- amorphous InGaZnO4 of low density (4.75 g/cm³), Ga atom (bonded to 4 O at 1.83 to 1.90 Å) (the higher in coupling of 2 such), defect-free, quenched sample 3: LAK on r²SCAN geometries (remark: such values missed their lab check; a learned potential made the glass; the sign means little, as η is near 1) quadrupole coupling C_Q of ⁷¹Ga -17.5 MHz